First-principles data

Ba3FeTa2O9 (space group P-3m1), (10-11) surface
functional: r²SCAN
surface formation energy: 1.12 J m-2

tetragonal SnNi2Ti2 (space group P42/mnm, No. 136)
functional: r²SCAN
magnetization M: 0.00 Bohr magnetons per atom

Cd4BeS5 (space group I-4)
functional: HSE
calculated E_g (direct): 2.64 eV
calculated band-gap energy (incl. SOC): 2.61 eV

tetragonal Cd9Mg2Sr (space group I41/amd, No. 141), pair: Cd Mg
functional: a learned potential
lowest two-atom swap energy from a machine-learned potential (MLIP-relaxed cells, no DFT relaxation): -0.01 eV
E(lowest other ordering) − E(crystal) from an ML potential (ML-relaxed cells without DFT relaxation, smallest cells only unless clearly negative in another): -5 meV per atom

tetragonal Ti2CaBaO6(110) surface (space group I4mm, No. 107)
functional: r²SCAN
adsorption energy of atomic hydrogen on a surface anion: 0.27 eV

tetragonal Ir17TcMg36 (space group P4/mmm, No. 123)
functional: r²SCAN
shear modulus: 52 GPa
E-modulus: 130 GPa

monoclinic V15PaZn24O64 (space group Cm, No. 8)
functional: HSE
calculated energy gap: 4.22 eV

tetragonal Ga3ZnCa (space group I-4m2, No. 119)
functional: r2SCAN+rVV10
cell volume per atom: 18.8 Å³/atom

tetragonal Bi2Sr5O2(101) surface (space group P4/mmm, No. 123)
functional: r²SCAN
remark: may be polar
surface formation energy: 0.79 J m-2

Y3Pt5 (space group P-62m)
functional: r²SCAN
E_f: -1.26 eV/atom

tetragonal Sc2SiSe(100) surface (space group I41/amd, No. 141)
functional: r2SCAN+rVV10
work function: 4.18 eV

monoclinic Al7GaN8 (space group Cm, No. 8), Ni substitutional on Al
functional: r2SCAN, against HSE06's band edges
E_C − E_D: 4.48 eV
acceptor level position above E_v: 2.59 eV
distance of the deepest charge transition level from the closer band edge: 2.59 eV
defect PL peak position: 2.03 eV
classical barrier for nonradiative carrier capture: 1.69 eV